Calculated properties

formula	space group	system	functional	remark	result
InAl2P3	P3m1, no. 156	-	PBE0@PBE	-	theoretical minimum direct band gap 3.561 eV
BaFe2S4	I4/m, no. 87	-1% uniaxial strain along [001]	LDA	-	volume 18.6 Å³ per atom
Zr2SSe2Te	-	two-dimensional crystal, +2% biaxial strain in its plane	r2SCAN	-	electron affinity 5.11 eV
CdZn5Se3Te3	P3m1, no. 156	-	PET-OMAD-S+D3(BJ) (machine-learned potential)	-	single-crystal elastic constant C44 17.58 GPa; Poisson's ratio (Voigt–Reuss–Hill average) 0.334; polycrystalline longitudinal sound velocity 3.824 km/s; transverse acoustic velocity v_T in polycrystalline form 1.907 km/s; Debye temperature derived from elastic moduli 217.5 K
AlB5N6	Amm2, no. 38	-	LDA	-	electron effective mass 0.61 m_e
HgCd3S2Se2	Pmm2	-	r2SCAN	-	directionally averaged hole effective mass (harmonic mean) 0.238 m_e
SnSi6C7	R3m, no. 160	-1.2% uniaxial strain along [0001]	PBEsol	-	mean transverse normal strain 0.142 %
CuSn4As3	P-6m2, no. 187	-	PBE+D3(BJ)	doubtful: it includes the strain energy of another functional's geometry	ΔE_f 0.16 eV/atom
TaVN2	P-6m2, no. 187	-	PBE	doubtful	DOS near E_F (about ±0.2 eV) 0.086 states/eV per atom
GaInBN3	P3m1	-	mBJ	-	electron effective mass 0.25 m_e
Ag2CuIn	P3m1, no. 156	+0.75% biaxial strain in the (0001) plane	PET-MAD-S 1.6 (machine-learned potential)	-	strain energy per atom 0.578 meV/atom; mean biaxial stress (tension positive) 0.669 GPa
La2YLuO6	Cm, no. 8	-	SevenNet-l3i5 (machine-learned potential)	-	ΔE_f -3.46 eV/atom